Computed values

Task: estimate the r2SCAN result for monoclinic Ba3LaAg4 (Pm).
Answer: states at the Fermi level 0.87 per eV per atom

Q: What does r2SCAN give for tetragonal Mg3HfNi4 (P4/mmm)?
A: The states at the Fermi level is 0.42 per eV per atom.

Q: What does r2SCAN give for trigonal La3Pt4In2Ge2 (P-3m1)?
A: The states at the Fermi level is 0.41 per eV per atom.

Task: estimate the r2SCAN result for orthorhombic AuAl (Pnma).
Answer: states at the Fermi level 0.23 per eV per atom